First-principles data

A slab cut parallel to the (100) plane of RhPt5 (thickness ≈ 10 Å, Ni substituted for the outermost Pt) was studied in optB88-vdW, where its magnetic moment equals 0.51 μB per atom.
Within DFT (r2SCAN), W2VSnS8 in Imm2 is found to have a magnetic moment of 0.10 μB per atom.
Within DFT (r2SCAN), orthorhombic Ru4CoNi2 in Fmm2 (remark: doubtful) is found to have a magnetic moment of 0.47 μB per atom.
Within DFT (PBEsol), rhombohedral Hf3ZrCr2Mn6 in R3m is found to have a magnetic moment of 0.31 μB per atom.
monoclinic Fe5Pd7 in C2/m was studied in DFT (r2SCAN), where its magnetic moment equals 1.47 μB per atom.
double perovskite Ba2NiMoO6 was studied in AM05, where its magnetic moment equals 0.20 μB per atom.
Within DFT (r2SCAN), the rocksalt CeSb(001) surface (t_film = 9.4 Å) is found to have a magnetic moment of 0.50 μB per atom.
Within DFT-LDA, the (110) surface of FePt5 in P4/mmm (7.7 Å film) is found to have a magnetic moment of 0.64 μB per atom.
Within DFT (r2SCAN), a slab cut parallel to the (001) plane of MgRuO4 (t_film ≈ 8 Å, surface ∥ parent {101}_tet, S replacing the outermost O) (remark: doubtful: the cells may be in different spin or electronic states, so their differences needn't come from the stated change) is found to have a magnetic moment of 0.28 μB per atom.
Within DFT (r2SCAN), tetragonal Mn2Hg5 in P4/mbm is found to have a magnetic moment of 1.19 μB per atom.
Within DFT (PBEsol), Fe6Pd8CoNi in Cmmm is found to have a magnetic moment of 1.45 μB per atom.
Within DFT (PBEsol), rhombohedral Co5NiCu in R3m is found to have a magnetic moment of 1.25 μB per atom.
Within DFT (r2SCAN), the orthorhombic GdPd2Si(100) surface in Pnma (t_film = 3.7 Å) is found to have a magnetic moment of 1.82 μB per atom.
Within r2SCAN+rVV10, the orthorhombic Sc3Ir2Co(010) surface in Cmmm (t_film = 20.1 Å) is found to have a magnetic moment of 0.12 μB per atom.
the orthorhombic RuFeIr4(110) surface in Pmmm (t_film = 6.5 Å) was studied in DFT (PBEsol), where its magnetic moment equals 0.40 μB per atom.
Th3NpO4Se4 in I4mm was studied in DFT (PBEsol), where its magnetic moment equals 0.25 μB per atom.
orthorhombic Fe5Co6Ge in Immm was studied in DFT (r2SCAN), where its magnetic moment equals 2.13 μB per atom.
the orthorhombic NaCuF3(001) surface in Pnma (t_film = 10.7 Å) was studied in r2SCAN+D4, where its magnetic moment equals 0.20 μB per atom.
Within WC, a (101) film of BaCo2N2 (about 8 Å thick (on the ordered crystal's own axes), with Zn for the outermost Co) is found to have a magnetic moment of 0.01 μB per atom.
the tetragonal Ti4NiZn(110) surface in P4/mmm (t_film = 8.4 Å) was studied in DFT (PBEsol), where its magnetic moment equals 0.24 μB per atom.
tetragonal IrRh2Ni5 in I4/mmm was studied in BEEF-vdW, where its magnetic moment equals 0.46 μB per atom.
the tetragonal Fe8Sn(001) surface in I4/mmm (t_film = 7.1 Å) was studied in DFT-LDA, where its magnetic moment equals 2.09 μB per atom.
Within hybrid DFT (HSE06), a slab cut parallel to the (100) plane of Fe3Ir8 (~8 Å slab cut parallel to {510} of the cubic parent structure, with Pt occupying the outermost Ir sites) is found to have a magnetic moment of 1.10 μB per atom.
trigonal CsKRhF6 in P3m1 was studied in DFT (r2SCAN), where its magnetic moment equals 0.11 μB per atom.
Within DFT (r2SCAN), the tetragonal MnFe2Ni3(101) surface in P4/mmm (t_film = 7.2 Å) is found to have a magnetic moment of 1.94 μB per atom.
Within DFT (PBEsol), the tetragonal Fe2PdNi(100) surface in I4/mmm (t_film = 9.0 Å) is found to have a magnetic moment of 1.68 μB per atom.
tetragonal Ba2VO4 in I4/mmm was studied in PBEsol+U+SOC, where its magnetic moment equals 0.14 μB per atom.
A 2D sheet of monoclinic MoVPt2Se8 in P2 (1-layer) was studied in hybrid DFT (HSE06) (remark: doubtful), where its magnetic moment equals 0.08 μB per atom.
The (11-20) surface of SrCuO6I in P312 (5.1 Å film) was studied in hybrid DFT (HSE06), where its magnetic moment equals 0.00 μB per atom.
VRu3Si2 in P4/mmm was studied in rMS-RPBEl (remark: doubtful), where its magnetic moment equals 0.16 μB per atom.
A (10-10) film of KCoCl3 (about 12 Å thick (on the ordered crystal's own axes), with Rb for the outermost K) was studied in HISS, where its magnetic moment equals 0.60 μB per atom.
the orthorhombic Mn2GeO4(010) surface in Pbam (t_film = 9.3 Å) was studied in DFT (PBEsol) (remark: not the ground state), where its magnetic moment equals 1.41 μB per atom.